DFT results

## Ba$_{2}$CuO$_{2}$I$_{2}$ [I4/mmm]
r2SCAN results
energy of formation: -1.92 eV/atom